First-principles data

LiZn2GaO4 (I-42m, tetragonal)
functional: GGA-PBEsol
electron effective mass: 0.27 m0

Ba2CrNbO6 (Fm-3m, cubic)
functional: rev-vdW-DF2
remark: not the ground state
electron effective mass: 0.60 m0

MgSnZn2O4 (Pmm2, orthorhombic)
functional: vdW-DF2
electron effective mass: 0.63 m0

MgNb2O6 (magnesium niobate) (C2/m, monoclinic)
functional: HSE
remark: doubtful
electron effective mass: 1.59 m0